DFT results

Within GGA-PBEsol, ordered Hf0.5Zr0.25Ti0.25O2 [C222, orthorhombic] ((001) biaxial strain, ε = +3%) is found to have a strain energy of 13.24 meV/atom and a mean in-plane normal stress in the tension-positive convention of 5.474 GPa.

An ultrathin sheet of WTiMoS6 (uniaxially strained in-plane by +1%, normal to a shortest lattice vector, remaining dimensions unchanged) was studied in PW91, where its ionisation energy equals 6.20 eV.

Within HSE06@PBE, ferroelectric LiNbO3 [R3c] (+2.4% biaxial strain in the (11-20) plane) is found to have a computed electronic band gap of 5.37 eV. In the lab, unstrained LiNbO3 (trigonal, R3c) shows a band gap of 4.0 eV.

Within PBE0, ordered Ga0.5Al0.5Sb [P-4m2, tetragonal] (remark: doubtful: the step to a band edge, which was taken from another method's bands, may not hold here) is found to have a computed minimum direct band gap of 1.602 eV.

ordered Sn0.5Si0.5SF [Pmn2_1, orthorhombic] was studied in LDA, where its formation energy from the elements equals -1.49 eV/atom.

Ga2AsCl [Pmn2_1, orthorhombic] (+1.12% [001]/[010] shear strain) was studied in GGA-PBEsol, where its computed electronic band gap equals 0.00 eV.

ordered RuNiSi0.5Ge1.5 [Pm, monoclinic] was studied in PET-OMat-S (machine-learned potential), where its average volume per atom equals 14.0 Å^3/atom.

Within GGA-PBEsol, PbSnSSe [Pmm2, orthorhombic] (-3% uniaxial strain parallel to [001]) is found to have a lattice parameter a of 4.247 Å, a b-axis lattice constant of 5.918 Å, a c-axis length of 4.147 Å, a crystal density of 6.959 g/cm³, an avg. NN distance r_NN of 2.866 Å and a d_min(Se–first shell) of 2.950 Å.